crystal, case, method, remark, "log10 of the equilibrium fractional coverage by the intact molecule, ignoring reactions (400 °C)"
amorphous SiO2 with 4.1 OH per nm², "MoCl5 adsorbed on a full inhibitor layer of trimethoxy(phenyl)silane (bound by SiPh(OMe)3 + H* → SiC8H11O2* + CH4O; 2.1 per nm²), 1.45 nm² cell, gas at 10 Pa", transition-state theory on HSE06-D3(BJ)//r²SCAN+rVV10, not checked against measurements; one patch of a glass that a learned potential made; the slab has a lower form; with estimated vibrations, -7.5